DFT results

We ran WC on Fe14AlPb (Cmmm) (on the lattice of Fe14AlGe) and found that its near-Fermi-level density of states (DOS, window half-width ≈ 0.4 eV) is 0.996 states/eV per atom, its spin polarisation of the electronic states near the Fermi level is 8.87 % and its maximum local spin moment is 2.151 μB.

We ran HSE06 on ScRh₄In₃ (R3̄m, No. 166) and found that its C33 is 299.5 GPa, its C44 is 66.23 GPa, its VRH Poisson's ratio is 0.310, its polycrystalline longitudinal sound velocity is 5.120 km s⁻¹, its S-wave velocity of the polycrystalline material is 2.687 km s⁻¹ and its ΘD (elastic) is 352.8 K.

We ran HSE06 on CsCaBi (P4/nmm, No. 129) (under 3 GPa) and found that its theoretical Eg^dir is 2.214 eV, its arithmetic mean of the Voigt and Reuss shear moduli is 9.07 GPa, its Hill Young's modulus EH is 24.63 GPa, its C11 is 46.72 GPa, its C12 is 15.98 GPa and its C13 is 22.34 GPa.

We ran MEAM (force field) on Fe₃Co₂Ni₇ (C2, No. 5) (biaxial ε∥ = +1%, (001) plane) and found that its E_strain is 2.535 meV per atom and its average in-plane stress (tensile positive) is 3.518 GPa.

When GeSb2Se2Te2 (R-3m) is calculated with PBEsol, the near-Fermi-level density of states (DOS, window half-width ≈ 0.2 eV) is 0.429 states/eV per atom.

We ran PET-OMAD-S (machine-learned potential) on NbMo (R3̄m, No. 166) (remark: without LO-TO splitting) and found that its top zone-centre optical mode is 225 cm⁻¹.

We ran HSE06 on Zr₆C (P3̄1m, No. 162) and found that its formation energy from the elements is -0.3 eV per atom.

When Y2NiPtGa4Al8 (I4/mmm) is calculated with r2SCAN, the formation energy from the elements is -0.6 eV per atom.